The (11-20) surface of TaNbC2 (P-6m2) (7.4 Å film) was studied in DFT-PBEsol, where its work function equals 4.1 eV.
The neutral Vac_Ru defect in intermetallic RuNiAl2 (P4/mmm) (vs. pure elements, 32 atoms/cell) was studied in MACE-MPA-0 (machine-learned potential), where its formation energy equals 1.9 eV.